DFT results

A Cl atom (bonded to 3 Ta of the surface) of reacted SiMe3Cl (split into C2H6Si (on Ta), CH3 (on Ta) and Cl (on Ta)) on bare θ-TaN(0001), ending in Ta (surface coverage 1.12 nm⁻²) was studied in r²SCAN+rVV10 (remark: the surface is metastable, as it has a lower form; other products may be lower), where its shortest bond length Cl-Ta (to the surface) equals 2.49 Å, its longest bond length Cl-Ta (to the surface) equals 2.65 Å and its height above the adsorbate-free surface's top heavy atom equals 1.9 Å.
V_O with NH added, near the amorphous HfO2/amorphous In2O3 interface (z = 0.6 Å into amorphous In2O3, with z = 0 at interface 1) was studied in r2SCAN meta-GGA (remark: one site in one model; a lower state of another sort isn't counted; a lower structure may be missing; the passivant doesn't stay bonded at the defect; the defect moves or rebonds away from this site; includes a wider rearrangement of the stack; not checked against measurements), where its passivation reaction energy (negative if exothermic) exchanging atoms with N2 molecules and H2 molecules (Fermi level at mid-gap of amorphous In2O3) equals 0.42 eV and its passivation reaction energy (negative if exothermic) from NH3, releasing H2 (Fermi level at mid-gap of amorphous In2O3) equals 1.41 eV.
Within HSE06 ΔSCF on r²SCAN geometries, a Ga atom (neighbours O at 1.79, 1.84, 1.84 and 1.89 Å; nearest metal Ga at 3.00 Å; 3.64 Å from the defect) at an O vacancy (charge +2; the missing O was bonded to 1 Ga and 3 Zn; nearest metals Zn at 1.7 Å, Ga at 2.3 Å, Ga at 2.6 Å, Zn at 2.8 Å and Zn at 2.8 Å) in amorphous In-Ga-Zn oxide (In:Ga:Zn = 1:3:6) (remark: not checked against measurements; a learned potential made the glass; includes a lasting rearrangement of the glass; without the cell's charged background, about 0.2 eV higher per unit of positive charge) is found to have a core-level Ga 2p binding-energy shift (relative to its element's mean in the defect-free film) of -0.18 eV.
Within r²SCAN+rVV10, a C atom (bonded to O and Mo; one of 6 alike) of intact adsorbed Mo(CO)6 on HfO2(-111) (monoclinic, hydroxylated, 2.3 terminal OH + 2.3 bridging OH + 2.3 H2O per nm²) (surface coverage 0.76 nm⁻²) is found to have a bond length C-O of 1.14 Å, a bond length C-Mo of 2.06 Å and a height above the adsorbate-free surface's top heavy atom of 2.4 Å.
the transition state of the gas-phase abstraction Ta((CH3)3CN)(N(CH3)2)3 + OH → Ta(CH3C(CH2)(CH3)N)(N(CH3)2)3 + H2O (doublet path) was studied in ωB97X-D3(BJ), where its magnitude of the imaginary frequency equals 1005 cm-1, its total Hirshfeld charge on the first reactant's atoms equals 0.13 e and its net spin population on the first reactant's atoms equals 0.40.
Zn_Hf in a-Hf41Si11N48 (mean of the per-site values) was studied in RPBE on r²SCAN geometries (remark: not checked against measurements; a learned potential made the glass), where its substitution energy (against bulk Zn and bulk Hf) equals 2.64 eV.
Within optB88-vdW//rev-vdW-DF2, the reaction 5 Mo(C6H6)2(g) + 6 SiH3Cl(g) → Mo5Si3(s) + 10 C6H6(g) + 3 SiCl2(g) + 9 H2(g) (remark: this method missed its lab check, putting depositions too far uphill) is found to have an electronic reaction energy of -6.91 eV, a reaction free energy with each gas at 1 bar (200 °C) of -14.39 eV, a reaction free energy with each gas at 1 bar (300 °C) of -15.86 eV and a reaction free energy with each gas at 1 bar (400 °C) of -17.34 eV.
Within DFT (PBEsol), random substitution of iridium by bromine in cubic Ir (Fm-3m) (5.8 defects per 100 lattice sites) is found to have a density of states at the Fermi level of 0.93 states/(eV atom).
A Zn atom (bonded to 4 O at 1.89 to 2.07 Å) in amorphous InZnO_x (In/Zn = 1/3) (quenched, defect-free, sample ID 7) was studied in r²SCAN with semicore states (remark: such values missed their lab check; a learned potential made the glass), where its quadrupole coupling C_Q of ⁶⁷Zn equals -22.4 MHz.
Within ωB97M(2) with measured sublimation enthalpies, the reaction Ni(tmeda)Cl2(g) + chd(g) → Ni(s) + tmeda(g) + C6H6(g) + 2 HCl(g) (chd: 1,3-cyclohexadiene, tmeda: tetramethylethylenediamine) (remark: the same calculation in ωB97M-V missed its lab check) is found to have a reaction enthalpy at 298 K of 1.20 eV.
Within r²SCAN+rVV10, a shorted capacitor of polar (Pca21) Hf0.5Zr0.5O2 (111) between Pt(111) electrodes (6 cation planes thick, ordered alloy, fcc Pt strained to fit the film, abrupt single-domain model, polarization counted from cubic fluorite, with 1/2 N added for each outermost cation at its top interface, polarized away from the top interface) (remark: not checked against measurements; an electrode reconstructed) is found to have an out-of-plane electric field in the film (negative if it opposes the polarization) of -2.9 MV/cm.
the surface step Al(CH3)I2* → AlI2* + CH3* on Al-terminated ZrAl3(110) with the D0₂₃ structure was studied in RPBE//rev-vdW-DF2 (remark: this method puts whole depositions too far uphill), where its reaction energy (each species adsorbed separately) equals -0.13 eV.
Within HSE06 hybrid DFT, interstitial H near the Si4O5N2/Si(001) interface (0.0 Å deep in the amorphous Si4O5N2 measured from interface #1, number of Si bonds 1 for charge +1 e and 1 for charge -1 e) (remark: one site in one model; its rebonding leaves an atom further out short of a bond; this method missed its lab check) is found to have an isotropic Si-29 hyperfine coupling of the atom with the most spin (charge state 0) of -252.9 MHz.
Within HSE06 ΔSCF on r²SCAN+rVV10 geometries, an O atom (bonded to C; accepting an H bond from O; one of 5 alike) of intact adsorbed dicobalt hexacarbonyl tert-butylacetylene on hydroxylated monoclinic ZrO2(-111), with 4.5 bridging OH per nm² (coverage 0.75 per nm²) (remark: its lab check passed, but had no case like this; at best metastable, as a reacted form is lower; less sure, as electrons probably drifted into a level that the hole pulls down) is found to have a core-level O 1s binding energy (from the vacuum level of the adsorbate-free surface, calibrated to one measured line) of 538.88 eV and a core-level O 1s binding-energy shift (relative to the substrate's own line) of 4.25 eV.
Within HSE06-D3(BJ)//r²SCAN+rVV10, the etch step (*Ge)GeF3 + HF(g) + H2O(g) → *GeH + GeF4(g) + H2O(g) (HF breaking the last Ge-Ge back bond, with H2O as the proton's relay; once the site has reacted with 2 HF) on H/Ge(111) at a coverage of one H on every top-layer Ge atom (1.25 nm² surface cell) (remark: not checked against measurements; a better way to the gas may need less; may include the relief of strain in an etched pit; other bonds change too; the product probably lies well above its usual form) is found to have a desorption energy of both gaseous products of 0.89 eV.
Within dielectric-dependent r²SCAN hybrid on r²SCAN geometries, Sn on Zn's site at the perfect basal screw dislocation in ZnO (P63mc) (Burgers vector 1/3⟨11-20⟩, line along ⟨11-20⟩, core structure: shuffle set, in the middle of a six-membered ring, one defect per 12.9 Å of line) (remark: the same calculation in r2SCAN missed its lab check in Si; the core shifts or is rebuilt, so it depends on the defects' spacing) is found to have a binding energy to the dislocation (positive if they attract, charge +2) of 0.48 eV.
the aqueous cleavage of the Sn-O bond of Sn(CH3)(OH)2-OSn(OH)2CH3 (a cluster model of a tin-oxo resist) by H2O2 (keeping its O-O bond) (3 additional explicit water molecules, 1 M etchant, pathway in which the metal first binds the incoming group) was studied in ωB97M-V/SMD//B3LYP-D4 (remark: this method missed its lab check; includes the metal's uptake of water; the metal may hold too few waters; forms with a further bridge, which can be much lower, were left out), where its Gibbs energy of the reactant complex relative to the separated reactants (25 °C) equals -13.5 kJ/mol, its Gibbs energy of the first transition state relative to the separated reactants (Sn-O forms, 25 °C) equals -3.7 kJ/mol, its Gibbs energy of the first intermediate relative to the separated reactants (with the bond whole and a new group other than water on the metal, 25 °C) equals -12.2 kJ/mol, its Gibbs energy of the second transition state relative to the separated reactants (H transfer, 25 °C) equals -4.0 kJ/mol, its Gibbs energy of the second intermediate relative to the separated reactants (with the bond whole and a new group other than water on the metal, 25 °C) equals -12.2 kJ/mol and its Gibbs energy of the third transition state relative to the separated reactants (Sn-O breaks, 25 °C) equals 0.0 kJ/mol.
Sc-substituted polar orthorhombic Hf0.25Zr0.75O2 with Sc on 6.25% of cation sites and 1.56% of the O sites vacant to compensate it (stress-free boundary conditions, one quasirandom Zr23Hf7Sc2O63 simulation cell, whole-cell polarization switching that swaps polar and spacer layers) was studied in r2SCAN meta-GGA (remark: not checked against measurements), where its switching barrier equals 41.1 meV per formula unit, its energy of the reversed state relative to the start, with the dopants left in place equals 12.2 meV per formula unit and its spontaneous polarization (half the charge switched along c) equals 47.7 μC/cm².
Within HSE06 on r²SCAN geometries, a Ga atom (neighbours O at 1.86, 1.89, 2.07 and 2.10 Å; H at 1.67 Å; nearest metal Zn at 2.83 Å; 1.67 Å from the defect) at an O vacancy holding one H (charge +1; as H on metal; the missing O was bonded to 1 Ga and 3 Zn; nearest metals Ga at 1.9 Å, Zn at 2.0 Å, Zn at 2.5 Å, Zn at 2.6 Å and Zn at 3.5 Å) in amorphous Ga-Zn oxide (Ga:Zn = 1:2) (remark: such values missed their lab check; a learned potential made the glass) is found to have a quadrupole coupling C_Q of ⁷¹Ga of 13.4 MHz and a field-gradient asymmetry η of 0.79.
A Ga atom (bonded to 4 N at 1.87 to 1.99 Å; 3.0 Å from the defect's centre; 1.4 Å into the GaN from the interface at the N face (000-1) of GaN) at a Si dangling bond (backed by three N) (charge 0; spin moment 1 μB; 1.0 Å into the amorphous Si3N4 from the interface at the N face (000-1) of GaN) in a stack of Si3N4 on the polar faces of GaN was studied in HSE06 ΔSCF (remark: atoms' shifts narrowly missed their lab check; one small model of the interface; the mean of any spin-split line), where its core-level Ga 2p binding-energy shift (relative to the same atom without the defect) equals -0.01 eV.
AlCl3* → AlCl2* + Cl* on the Al-terminated Al3Ti(110) surface with 3.6 CH3CH(CH3)O/nm² preadsorbed (surface cell area 1.4 nm²) was studied in optB88-vdW//rev-vdW-DF2 (remark: the same calculation in rev-vdW-DF2 missed its lab check on clean surfaces' barriers; the layer rearranges into a higher form than its reference, and a lower one may exist; an adsorbed state may be short-lived; no saddle was found on the path), where its energy of the proposed path's top above the adsorbed reactant equals 0.17 eV.
A C atom (bonded to 3 H and C; one of 2 alike) of intact adsorbed acetylacetone (enol) on clean (111)-oriented Cu2O surface (surface coverage 0.81 nm⁻²) was studied in PBEsol ΔSCF on r²SCAN+rVV10 geometries (remark: its lab check passed, but had no case like this; another termination may be more stable; the surface is metastable, as it has a lower form; includes a rearrangement of the slab), where its core-level C 1s binding energy (from the vacuum level of the adsorbate-free surface, calibrated to one measured line) equals 290.42 eV.
An O atom (bonded to 1 In, 1 Ga and 1 Zn; 2.71 Å from the defect) at an O vacancy (charge 0; the missing O was bonded to 1 In, 2 Ga and 1 Zn; nearest metals In at 1.6 Å, Ga at 1.6 Å, Ga at 2.7 Å, Zn at 3.1 Å and Ga at 3.2 Å) in amorphous mixed oxide of indium, gallium and zinc in the atomic proportions 3:2:1 was studied in LAK on r²SCAN geometries (remark: such values missed their lab check; a learned potential made the glass; the structure isn't a minimum in HSE06), where its quadrupole coupling C_Q of ¹⁷O equals 5.39 MHz.
Within HSE06 hybrid DFT, a Si–Si defect pair (Si_Al–Si_Al) in θ-Al2O3 (C2/m) (charge -1, spin 1/2, on the Al site with 4 O at a mean 1.77 Å and the Al site with 6 O at a mean 1.93 Å, about Cs symmetry, nucleus: Si with 3 O at 1.62 to 1.66 Å and 1 Si at 2.23 Å, part of the defect, 2.23 Å from the atom with the most spin) (remark: this charge is never the stable one) is found to have a net spin on the atom (in its Voronoi cell) of 0.058 electrons, a net s spin on the atom (in its PAW sphere) of 0.019 electrons and a net p spin on the atom (in its PAW sphere) of 0.022 electrons.